Simulation summary

crystal	space group	case	theory	remark	calculated band-gap energy [eV]	expt.
Sc4TiCd5	P4/mmm	under biaxial strain of -0.5% in the (110) plane	PBEsol+DMFT	-	0.00	-
C6H8N2	P21/c	at 1.5 GPa	GW (G0W0@r2SCAN)	-	5.02	-
IrTi7	Fm-3m	-	vdW-DF2	-	0.00	-
α-KrF2	I4/mmm	at 0.5 GPa	DD-RSH-CAM	-	8.85	-
SbO2IF8	P21/c	P = 6 GPa	HSE06+D3(BJ)	-	4.96	-
SnC	R3m	-	HSE06	-	1.70	-
GeSiO4	Fdd2	uniaxial [001] strain of +3%	r2SCAN0	-	7.47	-
CO2	Cc	-	evGW0@r2SCAN	-	10.94	-
V2TiSi2C5	P3m1	-	mBEEF	-	0.00	-
CCl3F3Ge	C2/m	-	r2SCAN+D3(BJ)-ATM	-	5.23	-
LiYBr4	P2/m	uniaxial [010] strain of +2%	rev-vdW-DF2	-	2.96	-
CrAl2	Pnma	NSP calculation	PBEsol	-	0.00	-
Mo2TiSe3Te3	Cm	on the lattice of Hf2TiSe3Te3	r2SCAN+rVV10	-	0.00	-
PtV2Se6	C2/m	alternating spin-up and spin-down (010) planes	HSE06+D3(BJ)	-	0.00	-
ZrTi5AlP2	Amm2	-	HSE06	-	0.00	-
CoNi3Cu4	Cmm2	-	LDA	-	0.00	-
Pt5CuP	P4/mmm	under biaxial strain of -0.75% in the (001) plane	r2SCAN	-	0.00	-
C10H4Sb2S2	P21/c	-	LDA	-	0.00	-
fluorite-type PbO2	-	P = 1.5 GPa	rSCAN	-	0.00	PbO2 (β, P42/mnm) at ambient pressure: optical gap 1.7 eV
HfZr2N	Cmc21	-4.5% (010) biaxial strain, out-of-plane dimension fixed	v2-sregTM	-	0.00	-
K2NaUI6	Fm-3m	-	CAM-B3LYP	doubtful: differences from other cells or methods may come from unequal k-meshes, smearings or other settings	5.41	-
C4H4N8	P21/c	P = 1 GPa	vdW-DF-cx	-	2.31	-
MgMoIr2	P4/mmm	-	HSE06	-	0.00	-
Sr2CuCrO3S	Pmmn	↑↑↓↓ spin order	M08-HX	-	5.56	-
Sc2H2FBr3	P3m1	+6.75% shear strain between [11-20] and [0001]	M06-SX	-	4.41	-
Al6PAs2Sb3	Cm	-	PBEsol	doubtful: it relaxed to a cell whose proportions differ from the given one's by over 8%	0.60	-
LuRu2GeSi	I4mm	-	PBEsol+SOC	-	0.00	-
Bi4Te4SeS	P2/m	-	r2SCAN+D3(BJ)	-	0.56	-
AgPbOBr	P4/nmm	-	HSE06	-	1.18	-
Ba2SrRuO6	Fm-3m	-	PBEsol	-	0.00	-
Zr2Ni4GaSb	P-3m1	-2% uniaxial strain along [1-100]	HSE06	-	0.00	-
Eu2SnSeTe2	Immm	-	PBEsol	-	0.00	-